Calculated properties

1T-TiTe2 (P-3m1) (+1% uniaxial strain along [1-100]) was studied in r2SCAN+D3(BJ), where its electronic density of states near the Fermi level (within about 0.2 eV) equals 0.429 states/eV per atom, its average Fermi velocity equals 3.926 10⁵ m/s, its strain-induced change in total energy equals 0.516 meV atom⁻¹ and its tension-positive uniaxial stress equals 0.708 GPa. ScTiN (P-6m2) (lattice parameters set to ScZrN values) was studied in TPSS (remark: doubtful: the average over energy may be far from the value at the Fermi level itself, and can even change the other way), where its electronic density of states near the Fermi level (within about 0.2 eV) equals 0.651 states/eV per atom.